Crystal  Space group  Case  Functional  Result
MnCo2Ge  Fm-3m  Ta substituting for Ge, 25% Ta  PBEsol  a 5.721 Å; mean dopant–neighbour distance over the 8 closest atoms 2.496 Å; relative change in volume per atom 3.632 %
YRh4CuGa2  P4/mmm  Sn substituting for Ga (14-fold site), 1 in 8  PBEsol  average DOS within approximately ±0.4 eV of the Fermi level 0.465 states/eV per atom